We ran rev-vdW-DF2 on Al2 Cu1 In1 O5 [P3m1] and found that its formation enthalpy is -2.00 eV atom⁻¹.
When Ag1 Cu3 Pd1 [C2/c] is calculated with r2SCAN+rVV10, the formation enthalpy is -0.01 eV atom⁻¹.
We ran r²SCAN on Ca1 Fe1 Ni1 Si2 [I-4m2] and found that its formation enthalpy is -0.48 eV atom⁻¹.
When Cu1 Pt5 [P4/mmm] is calculated with r²SCAN, the formation enthalpy is -0.05 eV atom⁻¹.
When Mg2 Pb2 S3 Se1 [R3m] is calculated with PBEsol, the formation enthalpy is -0.93 eV atom⁻¹.
When RhB2 [Pmmn] is calculated with SevenNet-l3i5 (machine-learned potential), the formation enthalpy is -0.25 eV atom⁻¹.
We ran SOGGA11 on Hf2 Si2 Ti1 [C2/m] and found that its formation enthalpy is -0.65 eV atom⁻¹.
We ran PBEsol on Al1 In2 P3 [Cmcm] and found that its formation enthalpy is -0.10 eV atom⁻¹.
We ran PBEsol on ZrS [P-62m] and found that its formation enthalpy is -1.50 eV atom⁻¹.
When Hf2 Sn1 V1 [P4/mmm] is calculated with RPA@r2SCAN, the formation enthalpy is -0.19 eV atom⁻¹.
When Ag1 Pd1 Sn4 [P4/mmm] is calculated with LDA, the formation enthalpy is -0.17 eV atom⁻¹.
When Hg2 Mg1 Se6 Zn3 [Pmm2] is calculated with vdW-DF-cx (remark: doubtful: it includes the strain energy of another functional's geometry), the formation enthalpy is -0.58 eV atom⁻¹.